{"compound": "Ru(tmm)(CO)3 adsorbed on Ru(0001) precovered with 3.1 tmm per nm²", "system": "1.59 nm² cell, tmm: trimethylenemethane", "method": "rev-vdW-DF2", "remark": "a rough estimate, and no saddle; the path's top lies elsewhere", "energy to press the molecule through the layer, relative to the gas [eV]": 0.89}
{"compound": "SiH4 adsorbed on Si-terminated C54-TiSi2(111) precovered with 10.3 Cl per nm²", "system": "1.36 nm² cell", "method": "optB88-vdW//rev-vdW-DF2", "remark": "the layer has a lower arrangement that the search missed; may include a further rebuilding of the surface; a rough estimate, and no saddle; the path's top lies elsewhere", "energy to press the molecule through the layer, relative to the gas [eV]": 0.45}
{"compound": "H2 on CO/Mo(110) at a precoverage of 12.5 CO/nm²", "system": "1.12 nm² cell", "method": "optB88-vdW//rev-vdW-DF2", "remark": "a rough estimate, and no saddle", "energy to press the molecule through the layer, relative to the gas [eV]": 0.40}
{"compound": "Al(C2H5)3* on Al/Ni-terminated NiAl(110) precovered with 5.3 C2H5/nm²", "system": "0.94 nm² cell", "method": "rev-vdW-DF2", "remark": "a rough estimate, and no saddle", "energy to press the molecule through the layer, relative to the gas [eV]": 0.94}